Compound, Space group, System, Functional, Remark, "log₁₀ Keq for the pairing reaction X + Y ⇌ XY at 100 °C (dilute limit, concentrations normalized per host atom)", "log₁₀ Keq for the pairing reaction X + Y ⇌ XY at 400 °C (dilute limit, concentrations normalized per host atom)"
Mo, "Im-3m, No. 229", "Cu-H pair (Cu on Mo's site and interstitial H), supercell size: 108 sites", PBEsol on rescaled r²SCAN geometries, "not checked against measurements; only an order of magnitude, with no vibrational entropy", 6.2, 3.7
Al1 Ru1, "Pm-3m, No. 221", "F-O pair (F off-centre on a vacant Ru site and interstitial O), CsCl structure, 108-atom host supercell", r²SCAN, "not checked against measurements; may include binding to the vacancy beside F; only an order of magnitude, with no vibrational entropy", 17.0, 9.7
Rh, "Fm-3m, No. 225", "Cu-O pair (Cu on Rh's site and interstitial O), supercell size: 108 sites", PBEsol on rescaled r²SCAN geometries, "not checked against measurements; only an order of magnitude, with no vibrational entropy", 5.7, 3.4
Cu, "Fm-3m, No. 225", "Ni-C pair (Ni on Cu's site and interstitial C), supercell size: 108 sites", PBEsol on rescaled r²SCAN geometries, "not checked against measurements; only an order of magnitude, with no vibrational entropy", 7.6, 4.6
Al2 Cu1, "I4/mcm, No. 140", "Mn-H pair (Mn on Cu's site and interstitial H), structure: θ phase, supercell size: 96 sites", r²SCAN, "not checked against measurements; the functionals find different magnetic states; only an order of magnitude, with no vibrational entropy", 1.8, 1.6